Calculated properties

| Compound | Space group | Theory | Remark | Result |
|---|---|---|---|---|
| C9H20Br5N | I-4 | DFT-HSE06 | - | calculated direct band gap 4.06 eV; calculated band-gap energy (incl. SOC) 3.59 eV |
| Na3WO3F3 | No. 146 | DFT-HSE06 | - | calculated direct band gap 6.38 eV; calculated band-gap energy (incl. SOC) 6.12 eV; calculated smallest direct gap including spin–orbit coupling (SOC) 6.28 eV |
| K3USi2O8 | No. 164 | r2SCAN+U | - | calculated direct band gap 2.79 eV; calculated band-gap energy (incl. SOC) 2.48 eV |
| K2LiAsBr6 | No. 148 | DFT-HSE06 | - | calculated direct band gap 3.56 eV; calculated band-gap energy (incl. SOC) 3.25 eV |
| AcV3(BO3)4 | No. 146 | DFT-HSE06 | - | calculated direct band gap 3.10 eV; calculated band-gap energy (incl. SOC) 2.98 eV |
| creedite (Ca3Al2(SO4)(OH)2F8·2H2O) | - | DFT-HSE06 | - | calculated direct band gap 7.82 eV; calculated band-gap energy (incl. SOC) 7.81 eV |
| TlF | P4/nmm | DFT-HSE06 | - | calculated direct band gap 3.85 eV; calculated band-gap energy (incl. SOC) 3.46 eV; calculated smallest direct gap including spin–orbit coupling (SOC) 3.70 eV |
| Na2Sc2PaSe6 | No. 12 | DFT-HSE06 | - | calculated direct band gap 1.74 eV |
| CeCr(PO4)2 | No. 147 | DFT-HSE06 | - | calculated direct band gap 4.78 eV |
| CrCmTeO6 | No. 163 | DFT-HSE06 | - | calculated direct band gap 4.63 eV; calculated band-gap energy (incl. SOC) 3.96 eV |
| PbTiO4 | No. 109 | GW (G₀W₀@r2SCAN) | - | calculated direct band gap 2.32 eV; VBM quasiparticle weight Z 0.71; CBM quasiparticle weight Z 0.78; calculated band-gap energy (incl. SOC) 2.35 eV; calculated smallest direct gap including spin–orbit coupling (SOC) 2.35 eV |
| Cs3LaEr2Se6 | No. 12 | DFT-HSE06 | 4f levels left out | calculated direct band gap 3.07 eV |